| Crystal | Space group | Functional | E_f [eV per atom] |
|---|---|---|---|
| RuWO5 | #107 | DFT (PBE) | -1.40 |
| InPbSi | #194 | DFT (r2SCAN) | 0.43 |
| VPb3 | #223 | DFT (PBEsol) | 0.50 |
| Ba4PbO5 | #139 | WC | -2.51 |